Simulation summary

When the (100) face of Au3In (No. 59) (9.4 Å thick film) is calculated with PBEsol, the γ_surf is 0.89 J m⁻².

We ran r2SCAN on Ga3Al2PAs4 (Cm) and found that its a-axis length is 6.895 Å, its b lattice parameter is 3.981 Å and its lattice parameter c is 16.41 Å.

When the (11-20) surface of Al2AsP (P3m1) (9.8 Å film) is calculated with LDA, the computed band-gap energy is 1.60 eV.

We ran PBEsol on the (100) surface of epsilon-Ti2N (P42/mnm) (9.9 Å film) and found that its computed band-gap energy is 0.00 eV.